Compound	Space group	Functional	Remark	Formation energy referenced to the Pmm2 phases of In3GaAs2Sb2 and Al3GaAs2Sb2 [meV/atom]
GaIn2AlAs2Sb2	Pmm2	PBE+D3(BJ)	doubtful: it includes the strain energy of another functional's geometry	6.193